4H-SiC
functional: GGA-PBEsol
calculated bandgap: 2.12 eV
experiment: band gap = 3.3 eV (4H)

GaTe (P63/mmc), on the lattice of GaSe
functional: PBE+D3(BJ)
density of states within about 0.2 eV of the Fermi energy: 0.045 states/eV per atom

ZrPbBi2O6 (Pmm2)
functional: GGA-PBE
conduction-band effective mass: 0.66 m_0

hexagonal LuSi2
functional: GGA-PBE
calculated bandgap: 0.00 eV